In2PAs (Cm), neutral P vacancy (site 2 of 4), 32-atom cell, from the pure elements by PET-OMAD-S (machine-learned potential) => formation energy 2.1 eV
Nb6NiCu (I4/mmm, no. 139), (100) slab, 11.6 Å film by DFT-r2SCAN => surface energy 2.2 J/m²
CoPt3 (Pm-3m, no. 221) by PBEsol+DMFT => largest lasting moment of a d shell in the paramagnet 1.672 μB, largest instantaneous moment of a d shell 1.950 μB
ZrV3Mo2N6 (P3m1, no. 156) by MACE-MPA-0 (machine-learned potential) => elastic constant C44 138.9 GPa, Poisson's ratio (Hill average) 0.315